CuAl₂ in I4/mcm, interstitial hydrogen, θ phase structure, 96-site supercell by r2SCAN meta-GGA (remark: not checked against measurements) → site preference energy (by which it's more stable than H off-centre on a vacant Al site, in the Al-rich limit) 1.05 eV, site preference energy (by which it's more stable than H off-centre on a vacant Cu site, in the Al-rich limit) 0.72 eV